Q: What does DFT (r2SCAN) give for EuKGe2O6 in C2/c?
A: The magnetization M is 0.6 Bohr magnetons per atom.